Simulation summary

| crystal | system | functional | result |
|---|---|---|---|
| first intermediate in the aqueous cleavage of the Si-C bond of SiF3-CH2NH2 (a cluster model of a low-k film, as made or after a plasma) by F⁻ | 3 further explicit waters, etchant at 1 mol/L, associative path; at this point: adduct | ωB97M-V/SMD//B3LYP-D4 | Si-C Wiberg bond order (bond to the leaving group) 0.71; intrinsic atomic orbital charge on the central Si 1.92 e; intrinsic atomic orbital charge on the leaving C -0.60 e; Si-O Wiberg bond order (new bond) 0.70 |
| intermediate in the aqueous cleavage of the Si-C bond of SiH-CH2 at a corner of the cage Si4(CH2)6, whose other corners bear H (a cluster model of SiC) by F⁻ | 3 further explicit waters, etchant at 1 mol/L, associative path; at this point: adduct | ωB97M-V/SMD//B3LYP-D4 | Si-C Wiberg bond order (bond to the leaving group) 0.66; intrinsic atomic orbital charge on the central Si 1.30 e; intrinsic atomic orbital charge on the leaving C -1.09 e; Si-F Wiberg bond order (new bond) 0.32 |
| intermediate in the aqueous cleavage of the Si-C bond of SiF3-CH2SiH3 (a cluster model of SiC or SiCO) by H3PO4 | 3 further explicit waters, etchant at 1 mol/L, associative path; at this point: adduct | ωB97M-V/SMD//B3LYP-D4 | Si-C Wiberg bond order (bond to the leaving group) 0.72; intrinsic atomic orbital charge on the central Si 1.86 e; intrinsic atomic orbital charge on the leaving C -1.11 e |
| second transition state in the aqueous cleavage of the Si-C bond of Si(OH)F2-CH3 (a cluster model of a low-k organosilicate) by HF with H3O⁺ | 3 further explicit waters, etchant at 1 mol/L, its parts already together, associative path; at this point: Si-O forms, Si-C breaks and H transfer | ωB97M-V/SMD//B3LYP-D4 | Si-C Wiberg bond order (bond to the leaving group) 0.46; intrinsic atomic orbital charge on the central Si 1.99 e; intrinsic atomic orbital charge on the leaving C -0.88 e |
| second transition state in the aqueous cleavage of the Si-C bond of Si(OH)3-CF3 (a cluster model of a low-k film, as made or after a plasma) by water | 3 further explicit waters, in pure water, associative path; at this point: Si-C breaks and 2 H transfers | ωB97M-V/SMD//B3LYP-D4 | Si-C Wiberg bond order (bond to the leaving group) 0.13; intrinsic atomic orbital charge on the central Si 1.91 e; intrinsic atomic orbital charge on the leaving C 0.36 e |
| the intermediate in the aqueous cleavage of the Si-C bond of SiF3-C(SiH3)3 (a cluster model of SiC or SiCO) by HF | 3 further explicit waters, etchant at 1 mol/L, associative path; at this point: adduct | ωB97M-V/SMD//B3LYP-D4 | Si-C Wiberg bond order (bond to the leaving group) 0.72; intrinsic atomic orbital charge on the central Si 1.95 e; intrinsic atomic orbital charge on the leaving C -1.45 e |
| the transition state in the aqueous cleavage of the Si-C bond of Si(OH)3-C6H5 (a cluster model of a low-k film, as made or after a plasma) by water | 3 further explicit waters, in pure water, direct path with no adduct; at this point: Si-O forms, Si-C breaks and 4 H transfers | ωB97M-V/SMD//B3LYP-D4 | Si-C Wiberg bond order (bond to the leaving group) 0.41; intrinsic atomic orbital charge on the central Si 1.80 e; intrinsic atomic orbital charge on the leaving C -0.46 e; Si-O Wiberg bond order (forming bond) 0.57 |